Calculated properties

When CaY2Al2 in P4/mbm is calculated with r2SCAN meta-GGA, the permittivity at 633 nm (ε1) is -7.0 and the permittivity at 633 nm (ε2) is 13. We ran r2SCAN meta-GGA on PtSnGe in F-43m and found that its permittivity at 633 nm (ε1) is 1.3 and its permittivity at 633 nm (ε2) is 19. When CaCu2AgAl2 in Cmmm is calculated with r2SCAN meta-GGA, the permittivity at 633 nm (ε1) is -6.5 and the permittivity at 633 nm (ε2) is 11. We ran r2SCAN meta-GGA on ScIn2Al in P4/mmm and found that its permittivity at 633 nm (ε1) is -10 and its permittivity at 633 nm (ε2) is 42.